DFT results

CoFe4, (100) film, slab thickness ca. 11 Å, Miller indices {211} referred to the underlying cubic lattice; DFT (PBEsol) (remark: doubtful); mean density of states in a window of roughly ±0.2 eV centred on E_F: 0.638 states/eV per atom; electron spin polarization in an energy window around E_F: -27.04 %
1T-HfS2 (P-3m1); PBE+D3(BJ); lattice parameter along the a axis: 3.598 angstrom; lattice parameter c: 5.755 angstrom; mass density: 6.242 g/cm^3; ⟨d_NN⟩: 2.536 angstrom; mean interlayer distance: 5.755 angstrom; vs lab value: a = 3.632 Å (CdI2 type), density 6 g/cm³ (hexagonal)
NbMoTe4 (P-6m2, No. 187), neutral V_Te (next to 3 Nb), 24-atom simulation cell; rev-vdW-DF2; mean density of states in a window of roughly ±0.4 eV centred on E_F: 0.287 states/eV per atom
(11-20) Y2OTe2 surface (P-6m2, No. 187), 6.0 Å slab; HSE06@PBE; CBM depth below vacuum: 3.09 eV
BiSb3Te6 (Pm); MACE-MPA-0+D3(BJ) (machine-learned potential); cell volume per atom: 32.2 A^3/atom
wurtzite AlN (P6_3mc, No. 186); DFT (r2SCAN) (remark: doubtful: it includes the strain energy of another functional's geometry); formation energy from the elements: -1.69 eV/atom; vs lab value: formation enthalpy -318 kJ/mol (298.15 K)
Al3AsP2 (P3m1, No. 156), neutral V_Al (next to 3 As and 1 P), 24-atom supercell, elemental reference states; DFT (r2SCAN) (remark: doubtful); defect formation enthalpy ΔH_f: 4.49 eV
CdHgTe2 (R3m), neutral Cd vacancy (site 2 of 2), 32-atom cell; DFT (PBEsol); average outward movement of the atoms coordinating the defect site: -0.275 angstrom; displacement d_max of the most displaced host atom: 0.382 angstrom